Simulation summary

Within B3LYP-D4/C-PCM with 12 explicit outer waters, the aqueous [Ti(NO3)(H2O)5]²⁺ ion (pentagonal bipyramidal, doublet, ligand bound by 2 O; ligand, in any protonation state: nitrate) is found to have an average distance from titanium to the oxygen donor atoms of the ligand of 2.228 angstrom, an average Ti–Ow bond distance of 2.085 angstrom, a hydrogen-bond number NHB (donor: solute, acceptor: outer waters) of 9 and a H-bond count with outer waters (solute as acceptor) of 2.